Calculated properties

1. InB₂N₃ [C2/m]: rev-vdW-DF2 mean In-site bond distance (CN = 3) 2.149 Å